Calculations on cubic Zr3Zn3O (Fd-3m) with PBEsol yield a ΔE_f of -1.04 eV/atom.